TASK gives interstitial-type O defect near the boundary of non-crystalline Al2O3 on non-crystalline In3GaZn2O8 (0.3 Å into the amorphous Al2O3 from interface 1, bonded to 3 Al at charge 0, bonded to 3 Al + 1 In at charge -2) (remark: one site in one model; shallow levels aren't counted; the defect moves or rebonds away from this site) a stable charge with the Fermi level at the VBM of amorphous In3GaZn2O8 of 0.00 e and a stable charge with the Fermi level at the CBM of amorphous In3GaZn2O8 of -2 e.